First-principles data

compound; space group; system; functional; remark; fraction of the ballistic conductance carried by the adsorbed Cl atoms [%]; layer-resolved ballistic conductance fraction (layer 1 from the top, W plane) [%]; layer-resolved ballistic conductance fraction (layer 2 from the top, C plane) [%]; layer-resolved ballistic conductance fraction (layer 3 from the top, W plane) [%]; layer-resolved ballistic conductance fraction (layer 4 from the top, C plane) [%]; layer-resolved ballistic conductance fraction (layer 5 from the top, W plane) [%]
hexagonal tungsten carbide; P-6m2; suspended (0001)-oriented film, 0.71 nm in thickness,, 5 atomic planes, W termination on each side, ordered Cl adsorption on the top surface at 6.8 atoms nm⁻², [11-20] transport at 300 K, from projections onto atom-centered spheres; r2SCAN; the adsorbed atoms are so close that they probably repel and overlap; 1.8; 34.7; 1.8; 20.1; 3.7; 37.8